DFT results

| formula | system | functional | remark | relative change in lattice parameter c on relaxing the cell [%] | stress-free strain perpendicular to c [%] | dopant lattice expansion coefficient β = (Δa/a)/N [Å³] | computed ΔE_g from dopant-induced strain only [eV] |
|---|---|---|---|---|---|---|---|
| 4H-SiC (P63mc) doped with sulfur to 1.3×10²¹ cm⁻³ (2.78% of the carbon sites) | periodic array of neutral dopants, site beside 4 Si (hexagonal), at the undoped r2SCAN lattice, site symmetry m | DFT-r2SCAN | not checked against measurements; another form is close in energy, and other methods may prefer it | 0.493 | 0.496 | 3.68 | 0.001 |
| anatase TiO2 (I41/amd) with Cl at 3.12% of the O positions and a dopant density of 1.8 × 10²¹ /cm³ | periodic array of neutral dopants, at the undoped r2SCAN lattice, site symmetry m | DFT-r2SCAN | not checked against measurements | -0.115 | 0.760 | 2.56 | -0.053 |